Simulation summary

Compound	Symmetry	Case	Theory	Result
(100)-oriented Ni₂YB₂C surface	I4/mmm	3.5 Å film	PBEsol	density of states N(E) averaged over approximately EF ± 0.2 eV 0.513 states/eV per atom
CuPt-ordered GaAlAs2	R3m	(11-20) surface, 4.0 Å film	PBEsol	γ_surf 0.62 J m-2